First-principles data

* YC in C2/m, monoclinic: r2SCAN density of states within about 0.4 eV of the Fermi level 0.515 states/eV per atom
* PdNiIn2 in Fm-3m, neutral Ni vacancy, 32-atom cell: r2SCAN density of states within about 0.4 eV of the Fermi level 0.408 states/eV per atom
* Ga2TiHf in P4/mmm, tetragonal, point defect Sc_Hf, sublattice concentration 1/8: HSE06 density of states within about 0.4 eV of the Fermi level 0.482 states/eV per atom
* Co3GaC in Pm-3m: PBEsol density of states within about 0.4 eV of the Fermi level 0.762 states/eV per atom
* AlTa2Ti2C3 in P3m1, trigonal: HSE06 density of states within about 0.4 eV of the Fermi level 0.225 states/eV per atom
* PrPd3S4 in Pm-3n: OFR2 density of states within about 0.4 eV of the Fermi level 0.701 states/eV per atom, spin polarisation near the Fermi level 62.91 %, largest spin moment on one atom 1.912 μB
* SnZrTe4 in Imma, orthorhombic, neutral point defect V_Te (next to 2 Sn and 1 Zr), supercell size: 24 atoms: r2SCAN density of states within about 0.4 eV of the Fermi level 0.353 states/eV per atom
* anti-CdI2-type Ta2C, point defect La_Ta, sublattice concentration 1/18: MS0 density of states within about 0.4 eV of the Fermi level 0.407 states/eV per atom
* Ti2Sn2SSe7 in Cm: r²SCAN+D3(BJ) density of states within about 0.4 eV of the Fermi level 0.261 states/eV per atom
* MoPt2-type Pt2W, point defect Ag_W, sublattice concentration 1/9: N12 density of states within about 0.4 eV of the Fermi level 0.596 states/eV per atom
* Fe6BSi2 in P31m, trigonal, neutral point defect V_Fe (13-fold site), supercell size: 27 atoms: r2SCAN density of states within about 0.4 eV of the Fermi level 0.469 states/eV per atom, spin polarisation near the Fermi level -54.91 %, net spin moment of the cell 37.72 μB, largest spin moment on one atom 2.512 μB
* TiCoNiCu in F-43m: PBEsol density of states within about 0.4 eV of the Fermi level 0.613 states/eV per atom
* Ti5Se8 in C2/m, monoclinic, neutral point defect B_i, supercell size: 26 atoms: HSE12s density of states within about 0.4 eV of the Fermi level 0.373 states/eV per atom
* Nb2BAs in P6_3/mmc, hexagonal, point defect P_As, sublattice concentration 1/8: r2SCAN density of states within about 0.4 eV of the Fermi level 0.281 states/eV per atom
* gamma2-Al8Mn5 in R3m, rhombohedral, point defect Ru_Al (next to 8 Al and 3 Mn), sublattice concentration 1/16: HSE06 density of states within about 0.4 eV of the Fermi level 0.376 states/eV per atom, spin polarisation near the Fermi level -28.33 %, net spin moment of the cell 36.28 μB, largest spin moment on one atom 4.137 μB
* LaPtGaN in P4/nmm, neutral Pt vacancy, 32-atom cell: PBEsol density of states within about 0.4 eV of the Fermi level 0.352 states/eV per atom
* Li2Ta3N5 in C2/m: BLYP density of states within about 0.4 eV of the Fermi level 0.177 states/eV per atom
* VZn7 in Fm-3m, neutral Zn vacancy (next to 12 Zn), 32-atom cell: r²SCAN+D3(BJ)-ATM density of states within about 0.4 eV of the Fermi level 0.387 states/eV per atom, spin polarisation near the Fermi level -13.38 %, net spin moment of the cell 2.291 μB, largest spin moment on one atom 1.387 μB
* Zn3Pt in C2/m, monoclinic: HSE06 density of states within about 0.4 eV of the Fermi level 0.240 states/eV per atom
* HfZr3WC5 in R3m, Ta substituting for Hf, 1 in 4: r2SCAN (remark: doubtful: the cells may differ in a second way, such as a distortion that only some of them made, so their differences needn't come from the stated change) density of states within about 0.4 eV of the Fermi level 0.188 states/eV per atom
* Cu10Sn3 in P63/m: HSE12s density of states within about 0.4 eV of the Fermi level 0.173 states/eV per atom
* Mo3Nb2Hf3C4 in P3m1, trigonal: vdW-DF2 density of states within about 0.4 eV of the Fermi level 0.729 states/eV per atom
* CeZn2Al2 in I4/mmm, Ag substituting for Zn, 1 in 10: PBEsol density of states within about 0.4 eV of the Fermi level 2.140 states/eV per atom, largest spin moment on one atom 0.583 μB
* Sn2Sc6O in Fm-3m, cubic, neutral point defect V_Sc, supercell size: 36 atoms: LDA density of states within about 0.4 eV of the Fermi level 1.125 states/eV per atom